Simulation summary

| Compound | Space group | Theory | Computed minimum direct band gap [eV] | measured |
|---|---|---|---|---|
| Ba4Si3O10 | I4/mmm | HSE06 | 4.068 | - |
| PbZn3S4 | R3m | HSE06 | 1.934 | - |
| Ag4HgGe2S7 | Cc | B1WC | 1.602 | - |
| Bi2Te3 (bismuth telluride) | C2 | TASK | 1.120 | Bi2Te3 (R-3m): smallest direct gap = 0.18 eV |